{"formula": "Ti2Nb3N5", "sg": "C2/m", "case": "(010) surface, 8.6 Å film", "xc": "HSEsol", "remark": "doubtful: it includes the strain energy of another functional's geometry", "surface energy [J/m²]": 1.49}
{"formula": "Cr2AlC", "sg": "R3m", "case": "(11-20) surface, 8.4 Å film", "observed": "bulk Cr2AlC (MAX phase): band gap 0 eV (metallic, no gap)", "xc": "DFT (LDA)", "calculated band gap [eV]": 0.00}
{"formula": "VMgF₆", "sg": "R3̄", "case": "neutral Mg-site vacancy, 32-atom host supercell, chemical potentials taken from the elemental phases", "xc": "DFT-r2SCAN", "remark": "doubtful: the run may have ended in a false, metastable or unconverged electronic or spin state", "formation energy [eV]": 7.61}
{"formula": "HfYP₂", "case": "slab cut parallel to the (112̄0) plane, ~8 Å thick, indexed on the ordered crystal's axes", "xc": "HSE12s", "work function [eV]": 3.69}
{"formula": "PdCsC₂N₂Br", "sg": "I4/mmm", "xc": "optPBE-vdW", "volume [Å³ per atom]": 25.3}
{"formula": "LiNaS", "sg": "P4/nmm", "case": "Pb substitutional on Na, doped with 25% lead", "xc": "DFT-PBEsol", "remark": "doubtful: the moment doesn't fit the electron count, so bands are partly filled on this k-mesh", "net spin moment of the cell [μB]": 0.767, "largest spin moment on one atom [μB]": 0.240}
{"formula": "AlIn₄N₂As₃", "sg": "P1", "case": "neutral O interstitial, 30-atom host supercell, chemical potentials taken from the elemental phases", "xc": "DFT-r2SCAN", "formation energy [eV]": -1.72}
{"formula": "CdSnSiO5", "sg": "C2/c", "case": "neutral Cd vacancy, 48-atom cell, from the pure elements", "xc": "rev-vdW-DF2", "remark": "doubtful: it includes the strain energy of another functional's geometry", "formation energy [eV]": 5.88}